| Formula | Space group | System | Theory | Calculated energy gap [eV] |
|---|---|---|---|---|
| C22H16N2 | P21/c | at 0.5 GPa | DD-r2SCANH | 3.6 |
| Pb₃Cd₂S₅ | I4/mmm, no. 139 | - | r2SCAN | 0.8 |
| MgSnAs₂O₈ | C2/m, no. 12 | in the MgSnP₂O₈ lattice | HSE06 | 3.9 |
| vacancy-ordered double perovskite Rb₂SeBr₆ | Fm-3m, no. 225 | pressure: 2 GPa | r2SCAN0 | 3.1 |